We ran rSCAN on Mg2CdZnO4 [P3m1, no. 156] (+2.4% (0001) biaxial strain, out-of-plane dimension fixed) and found that its conduction-band effective mass is 0.28 m₀.